compound  functional  nearest surface Al distance from adsorbate Zr [Å]  shortest zirconium-zirconium bond from adsorbate to surface [Å]  nearest surface Al distance from adsorbate C [Å]  internal Zr-C bond length of the adsorbate [Å]  internal Zr-H bond length of the adsorbate [Å]  length of the longest C-H bond within the adsorbed species [Å]
Zr(CH2) adsorbed on Al-terminated D023-ZrAl3(110)  rev-vdW-DF2  2.62  3.68  2.12  2.23  2.24  1.13